Fe3Ni4Ga (space group I4/mmm, #139), (1 0 0)-oriented surface, slab thickness = 5.3 Å / SevenNet-l3i5 (machine-learned potential) / surface formation energy: 2.07 J/m2
USiSe (space group I4/mmm, #139) / LDA / net magnetization: 0.49 Bohr magnetons per atom
Pd8InAl2 (space group C2/m, #12), (1 0 0)-oriented surface, slab thickness = 6.4 Å / HSE12 / work function φ: 4.61 eV
Sn2AsTe (space group R-3m, #166), (11-20)-oriented surface, slab thickness = 8.4 Å / r²SCAN / density of electronic states g(E) within roughly 0.2 eV on either side of the Fermi level: 0.314 states/eV per atom
TiNb3C2As2 (space group P3m1, #156), (11-20)-oriented surface, slab thickness = 8.2 Å / BEEF-vdW / work function φ: 4.33 eV
Ba2LaTaO6 (space group R-3), Li substituting for Ta, 1 in 4 / r2SCAN+D3(BJ)-ATM / net μ_spin per cell: 4 μB / largest atomic spin magnetic moment: 0.501 μB
GeBiSbSe4 (space group Pm) / rev-vdW-DF2 / volume: 26.7 Å^3/atom
Fe2Ir (space group C2/m, #12), (1 0 0)-oriented surface, slab thickness = 4.2 Å / HSE06 / density of electronic states g(E) within roughly 0.2 eV on either side of the Fermi level: 0.312 states/eV per atom / spin polarization near the Fermi level: -28.60 % / largest atomic spin magnetic moment: 3.361 μB
Cd3SeTe2 (space group Cm, #8), antimony-for-tellurium substitution (site 3 of 4), 1 of 12 replaced / r²SCAN / ΔE_sub: 1.83 eV
V8Mo4Cr (space group C2/m, #12), (1 1 0)-oriented surface, slab thickness = 7.6 Å / HSE03 / work function φ: 3.87 eV
Sc3Ru2Ir (space group P4/mmm) / PET-OMAD-S (machine-learned potential) / bulk modulus B: 148 GPa
PdCu2Al3 (space group P4/mmm, #123) / LDA / density of electronic states g(E) within roughly 0.4 eV on either side of the Fermi level: 0.222 states/eV per atom
Hf2PtPb (space group P4/mmm, #123) / PET-OMat-S (machine-learned potential) / bulk modulus B: 121 GPa
SrZnIn2Sn (space group I4mm), (100) surface, 9.5 Å film / HSE06 / work function φ: 3.92 eV
HfZr2S2Te4 (space group Cm, #8) / rev-vdW-DF2 / density of electronic states g(E) within roughly 0.4 eV on either side of the Fermi level: 0.296 states/eV per atom
Ta2WGe6 (space group C222), Ga substituting for Ge (next to 5 Ge, 2 Ta and 3 W), 1 in 24 / r²SCAN / ΔE_sub: -0.51 eV
SrZn3Ga (space group I4mm), neutral Zn interstitial, 25-atom cell, from the pure elements / PBEsol / energy of formation: 1.23 eV
TaNbFe6 (space group P4/mmm, #123) / PBEsol / net magnetization: 0.70 Bohr magnetons per atom
UHg2 (space group P6/mmm, #191), (10-11)-oriented surface, slab thickness = 9.8 Å / r²SCAN (remark: doubtful) / work function φ: 3.82 eV
Ti3Ni (space group Pm-3n, #223), hafnium-for-titanium substitution, 1 of 24 replaced / r²SCAN / unit-cell parameter a: 4.935 Å / average distance from the dopant site to its 14 nearest neighbors: 2.905 Å / volumetric strain based on volume per atom: 1.111 %
Ca3UO6 (tricalcium uranate) (space group R-3, #148) / TM / theoretical widest gap in the density of states around EF: 2.259 eV / theoretical energy separation between the highest filled and lowest empty states: 2.259 eV
Al7N2As5 (space group Cm, #8), tellurium-for-arsenic substitution (site 3 of 3), 1 of 10 replaced / r²SCAN / unit-cell parameter a: 6.401 Å / unit cell dimension b: 26.97 Å / length of lattice vector c: 3.767 Å / average distance from the dopant site to its 4 nearest neighbors: 2.684 Å / volumetric strain based on volume per atom: 1.820 %
MnSn4Te2Se3 (space group Cm, #8) / r²SCAN / mass per unit volume: 6.005 g/cm³ / ⟨dNN⟩: 2.857 Å / unit-cell parameter a: 13.58 Å / unit cell dimension b: 6.091 Å / length of lattice vector c: 9.562 Å / lattice parameter β (conventional cell): 134.4 degrees
Zn2SeTe (space group I-42d, #122), (1 1 0)-oriented surface, slab thickness = 18.6 Å / SOGGA / ionization potential (IP): 5.32 eV